Simulation summary

Compound	Theory	Remark	Result
niobium(110)/monoclinic molybdenum ditelluride (001) junction	r2SCAN+rVV10	-	ideal work of separation 1.72 J m-2; shortest distance across the interface 2.72 Å; Φ(Nb) − Φ(MoTe2) 0.0301 eV
gallium phosphate (10-12)/Sr4As2O(001) junction	r2SCAN+rVV10	-	ideal work of separation 1.86 J m-2; shortest distance across the interface 2.35 Å; interfacial dipole 3.03 eV
KAs(001)/RbLaSe2(10-14) junction	r2SCAN+rVV10	-	ideal work of separation 0.401 J m-2; shortest distance across the interface 3.08 Å; interfacial dipole -1.13 eV
strontium titanate (100)/magnesium indium sulfide (100) junction	r2SCAN+rVV10	-	ideal work of separation 0.585 J m-2; shortest distance across the interface 2.11 Å; interfacial dipole -3.05 eV
Bi2Te2Se(0001)/Ge4As2Te7(0001) junction	r2SCAN+rVV10	-	ideal work of separation 0.324 J m-2; shortest distance across the interface 3.92 Å; interfacial dipole -0.0613 eV
Pnma GeSe(100) on P63/mmc MoSe2(0001)	r2SCAN+rVV10	-	ideal work of separation 0.417 J m-2; shortest distance across the interface 3.41 Å; interfacial dipole -0.0283 eV
cuprous oxide (111)/barium calcium tungstate (101) junction	r2SCAN+rVV10	-	ideal work of separation 1.36 J m-2; shortest distance across the interface 1.85 Å; interfacial dipole 2.65 eV
lutetium(0001)/calcium fluoride (111) junction	r2SCAN+rVV10	this method failed a lab check: work of separation	ideal work of separation 0.844 J m-2
chromium monoboride (010)/dimolybdenum nitride (001) junction, lattice match 4	r2SCAN+rVV10	-	ideal work of separation 4.33 J m-2; shortest distance across the interface 2.13 Å; Φ(CrB) − Φ(Mo2N) 0.618 eV
platinum(100)/YMg(100) junction	r2SCAN+rVV10	-	ideal work of separation 4.90 J m-2; shortest distance across the interface 2.60 Å; Φ(Pt) − Φ(YMg) 2.78 eV
tribarium silicate (112)/silicon carbide (110) [F-43m] junction	r2SCAN+rVV10	-	ideal work of separation 1.31 J m-2; shortest distance across the interface 1.67 Å; interfacial dipole -3.41 eV
hexagonal molybdenum ditelluride (0001)/Ba3Nb2O8(0001) junction	r2SCAN+rVV10	-	ideal work of separation 0.313 J m-2; shortest distance across the interface 3.76 Å; interfacial dipole 0.635 eV